First-principles data

P21/c monoclinic phase of ZrO₂ with Gd dopants at 6.25% of cation sites and charge-neutralizing O vacancies at 1.56% of sites, in-plane lattice fixed to the polar phase's (001) plane at +2% biaxial strain, most stable orientation of this phase, one Zr₃₀Gd₂O₆₃ special quasirandom structure by PBEsol (remark: not checked against measurements) => total energy relative to the ferroelectric orthorhombic (Pca2_1) film -72.0 meV per formula unit
AlCl3 adsorbed on bare bixbyite In2O3(111), coverage 0.56 per nm², intact by r2SCAN+rVV10 in VASP (remark: not checked against measurements; counts from the monomer, though the vapour can be largely dimers) => Ead (negative values indicate attraction to the surface) -3.36 eV
aqueous cleavage of the Si-N bond of SiH-NH at a corner of the cage Si4(NH)6, whose other corners bear H (a cluster model of silicon nitride) by water, in neat water with 3 additional explicit waters, associative route by ωB97M-V/SMD//B3LYP-D4 (remark: this method missed its lab check; the change with temperature is unreliable; ωB97M-V's Si-N barriers are far below those from measured etch rates) => largest free energy barrier at 80 °C measured from the reactants or any preceding minimum 88.4 kJ mol⁻¹, log₁₀(k_TST/s⁻¹) per bond (pure H₂O, 80 °C) -0.2, largest free energy barrier at 160 °C measured from the reactants or any preceding minimum 101.5 kJ mol⁻¹, log₁₀(k_TST/s⁻¹) per bond (pure H₂O, 160 °C) 0.7
amorphous oxide with a metal composition of In:Ga:Zn = 3:1:1, Zn atom (bonded to 4 O; 2.37 Å from the defect) at interstitial H (charge -1; as a hydroxyl; nearest metals Zn at 2.3 Å, Zn at 2.4 Å, Ga at 2.5 Å, Ga at 2.6 Å and In at 2.6 Å) by r2SCAN (remark: not checked against measurements; a learned potential made the glass; it may ionize in a larger cell; metals trap two of the electrons, and in HSE06 such forms are almost never as stable as charge +1; without the cell's charged background, about 0.2 eV higher per unit of positive charge; with the core hole its sign may differ) => initial-state chemical shift of the Zn 1s binding energy from its mean in the defect-free film 0.33 eV, initial-state zinc 1s core-electron binding energy minus that of the same atom without the defect -0.24 eV
Be/O co-substituted wurtzite AlN (4.17% of cation sites Be, 4.17% of anion sites O), no applied stress, one quasirandom Al₄₆Be₂N₄₆O₂ supercell, single-domain homogeneous reversal by way of the h-BN-type structure by HSE06 on r2SCAN+rVV10 geometries => calculated electronic band gap (at the transition state) 4.67 eV
cubic Pt (platinum) (Fm-3m), mode I cleavage on (111), cut across the 2.27 Å interlayer gap by r2SCAN+rVV10 on r2SCAN geometries (remark: not checked against measurements) => relaxed W_sep (1×1 cell, total for the two surfaces) 4.17 J m-2, unrelaxed work of separation (both surfaces combined) 4.18 J m-2, critical stress σc for rigid cleavage, estimated at the r²SCAN peak-stress opening 29.2 GPa
a-SiO₂ (1.4 free OH nm⁻²), etch step (*O)3SiF + HF(g) → (*O)2SiF2 + *OH (HF breaking the Si-O back bond), Si center, neighbors before reaction F (1.58 Å), O (1.62 Å), O (1.64 Å) and O (1.66 Å), scission of the 1.66 Å bond, 1.45 nm² cell by r2SCAN+rVV10 (remark: one patch of a glass that a learned potential made; one site of one small amorphous model; the surface is metastable, as it has a lower form) => Si-F distance at the transition state (a bond that the reaction forms) 2.08 Å, O-H distance at the transition state (a bond that the reaction forms) 1.25 Å, scissile F–H bond length in the transition structure 1.12 Å, scissile Si–O bond length in the transition structure 1.83 Å, lower limit on the imaginary-mode frequency νi at the saddle point 523 1/cm
wurtzite cadmium(II) selenide (P6₃mc), Pᵢ center by r2SCAN+rVV10 (remark: this charge state isn't settled) => shortest P–Se bond length, q = +3 2.34 Å, shortest P–Se bond length, q = +1 2.33 Å, shortest P–Se bond length, q = 0 2.21 Å, shortest P–Se bond length, q = -1 2.27 Å
tetragonal (P42/nmc) ZrO₂ with uncompensated O vacancies on 1.56% of the O sites, unstrained Zr₃₂O₆₃ supercell by HSE06 (remark: not checked against measurements) => shortest lattice parameter of the pseudocubic cell 5.072 Å, length of the middle pseudocubic axis 5.072 Å, longest pseudocubic lattice parameter 5.195 Å
dipolar dissociation (DD) channel e⁻ + ZrBr₂ → Br⁻ + [ZrBr]⁺ + e⁻ (gas phase) by ωB97M-V//ωB97X-D3(BJ) (remark: not checked against measurements) => reaction threshold energy from thermochemistry at 0 K 7.87 eV
orthorhombic PtSi (platinum monosilicide) (Pnma), nitrogen displaced off-center from the platinum lattice site by PBEsol + defect scattering theory (remark: not checked against measurements; the crystal distorts easily, so it may depend on the cell) => direction-averaged residual resistivity per atomic percent in the dilute limit 41.0 μΩ cm per at.%, a-axis residual resistivity per atomic percent in the dilute limit 35.6 μΩ cm per at.%, specific residual resistivity along the b axis (dilute limit) 37.2 μΩ cm per at.%, dilute-limit defect resistivity per at.% for current along c 50.0 μΩ cm per at.%
monoclinic HfO2 (P21/c), As on Hf's site, charge -1 by r2SCAN => minimum principal value of the onsite force-constant tensor Φii of the arsenic atom 17.6 eV/Å², intermediate principal value of the onsite force-constant tensor Φii of the arsenic atom 20.5 eV/Å², on-site spring constant k_max of arsenic in the direction of greatest stiffness 24.2 eV/Å²